Computed values

| Crystal | Symmetry | System | observed | Theory | Remark | Result |
|---|---|---|---|---|---|---|
| In2Ga2S3Se | P3m1 | Br substituting for S (site 3 of 3), 1 in 12 | - | PBE+D3(BJ) | doubtful | M_tot per cell 0.111 Bohr magnetons; largest local magnetic moment (spin contribution) 0.006 Bohr magnetons |
| AlZr(11-20) slab | No. 187 | film thickness 9.2 Å | - | PBE | - | workfunction 3.11 eV |
| In4GaAlN6 | Cm | - | - | PBEsol | - | computed electronic band gap 0.64 eV |
| elpasolite F6NaRb2Y | - | Zr on the Y site, site fraction 1/4 | - | PBEsol | doubtful: it includes the strain energy of another functional's geometry | substitution energy E_sub 3.13 eV |
| AsB3PSb | No. 156 | - | - | LDA | - | enthalpy of formation 0.08 eV/atom |
| ordered Hf0.5Zr0.5S1.5Se0.5 | No. 156 | - | - | HSE06 | - | computed largest energy gap near the Fermi level 1.105 eV; computed HOMO-LUMO energy gap ΔEHL 1.105 eV |
| orthorhombic SSn(010) slab | No. 62 | film thickness 6.0 Å | bulk SSn (orthorhombic, Pnma): band gap = 1.08 eV | HSE06@PBE | - | computed electronic band gap 1.35 eV |
| CN3Ti8 | No. 21 | - | - | PBE | doubtful: it includes the strain energy of another functional's geometry | enthalpy of formation -1.13 eV/atom |